Compound	Symmetry	System	Functional	Remark	Total spin magnetic moment of the cell [μ_B]	Maximum local spin moment [μ_B]
iron cobalt germanide (FeCo6Ge)	P-6m2	neutral iron-on-cobalt antisite defect (site 1 of 2), simulation box of 24 atoms	r2SCAN+rVV10	-	39.22	2.945
MgCu2P2O8	P1	neutral phosphorus self-interstitial, simulation box of 26 atoms	GGA-PBEsol	doubtful: the moment doesn't fit the electron count, so bands are partly filled on this k-mesh	1.284	0.436